Simulation summary

r²SCAN gives Ca4Zr3PbO12 [Im-3m] a minimum optical phonon frequency ω$_{min}$ at the Γ point (imaginary modes negative) of -236.8 cm^-1, an ε$_∞$ (isotropic average) of 4.263, an orientationally averaged refractive index in the long-wavelength limit of 2.065 and a birefringence (n$_e$ − n$_o$) of 0.000.
r²SCAN predicts that cadmium zinc germanide (CdZnGe) [Cmcm] (remark: doubtful: it relaxed to a cell whose proportions differ from the given one's by over 8%) has a minimum optical phonon frequency ω$_{min}$ at the Γ point (imaginary modes negative) of -63.67 cm^-1.
r²SCAN predicts that cesium rubidium magnesium hydride (Cs$_2$RbMg$_3$H$_9$) [R$\bar{3}$m] (-1% uniaxial strain along [11-20]) has a minimum optical phonon frequency ω$_{min}$ at the Γ point (imaginary modes negative) of 57.01 cm^-1.
GGA-PBEsol gives Hf2Ge [I4/mcm] (-1% uniaxial strain along [110]) a minimum optical phonon frequency ω$_{min}$ at the Γ point (imaginary modes negative) of 94.04 cm^-1.
LDA predicts that the Sc-Co-Ga compound Sc$_2$Co$_3$Ga [R$\bar{3}$m] has a minimum optical phonon frequency ω$_{min}$ at the Γ point (imaginary modes negative) of 105.8 cm^-1.
HSE12 gives the Ti-Au-Al compound Ti$_3$AuAl$_2$ [P4/mmm] a minimum optical phonon frequency ω$_{min}$ at the Γ point (imaginary modes negative) of 89.91 cm^-1.
Experiment gives unstrained MgAl2O4 (spinel, Fd-3m) a thermal conductivity of 15.1 W/(m K) (ceramic) and a thermal conductivity of 0.15 W/(cm K) (single crystal, 298 K). GGA-PBEsol gives MgAl2O4 spinel [Fd-3m] (-1.5% uniaxial strain along [111]) a minimum optical phonon frequency ω$_{min}$ at the Γ point (imaginary modes negative) of 251.7 cm^-1, an orientation-averaged phonon thermal conductivity at 300 K of 36.13 W m⁻¹ K⁻¹, a κ$_L$ (⊥ c, 300 K) of 35.57 W m⁻¹ K⁻¹, a κ$_L$ along the c axis at 300 K of 37.23 W m⁻¹ K⁻¹ and a mean κ$_{lat}$ of the monoisotopic crystal at T = 300 K of 36.55 W m⁻¹ K⁻¹.
GGA-PBEsol gives Rb2TlInBr4 [P2/m] a minimum optical phonon frequency ω$_{min}$ at the Γ point (imaginary modes negative) of 20.42 cm^-1, an ε$_∞$ (isotropic average) of 3.654 and an orientationally averaged refractive index in the long-wavelength limit of 1.911.
PET-OMAD-S (machine-learned potential) predicts that the Pt-Cu-Al compound Pt$_2$CuAl$_6$ [P$\bar{3}$m1] has a minimum optical phonon frequency ω$_{min}$ at the Γ point (imaginary modes negative) of 67.64 cm^-1.
HSE gives C49-titanium disilicide a minimum optical phonon frequency ω$_{min}$ at the Γ point (imaginary modes negative) of 200.0 cm^-1.
GGA-PBEsol predicts that Al3PSb2 [P3m1] has a minimum optical phonon frequency ω$_{min}$ at the Γ point (imaginary modes negative) of 44.87 cm^-1.
BEEF-vdW predicts that InAl3Sb3As [P3m1] has a minimum optical phonon frequency ω$_{min}$ at the Γ point (imaginary modes negative) of 32.33 cm^-1.
GGA-PBEsol predicts that calcium rhodium zinc boride (CaRh$_2$Zn$_2$B) [P4/mmm] has a minimum optical phonon frequency ω$_{min}$ at the Γ point (imaginary modes negative) of 102.7 cm^-1, a 300 K lattice-scattering resistivity in the basal plane of 23.03 μΩ·cm, a phonon-limited electrical resistivity ρ$_c$ at 300 K of 21.66 μΩ·cm, an electron-phonon coupling parameter of 0.367 and an electronic mean free path ℓ at 300 K of 7.892 nm.
PET-OMat-S (machine-learned potential) gives iridium nickel magnesium boride (IrNi$_2$MgB) [P4/mmm] a minimum optical phonon frequency ω$_{min}$ at the Γ point (imaginary modes negative) of 95.46 cm^-1.
HSE12s predicts that the Sr-Zn-Tl compound Sr$_4$ZnTl [P4/mmm] has a minimum optical phonon frequency ω$_{min}$ at the Γ point (imaginary modes negative) of 32.34 cm^-1.
GGA-PBEsol gives indium gallium aluminum phosphide (In$_2$Ga$_3$AlP$_6$) [P$\bar{4}$m2] a minimum optical phonon frequency ω$_{min}$ at the Γ point (imaginary modes negative) of 54.08 cm^-1.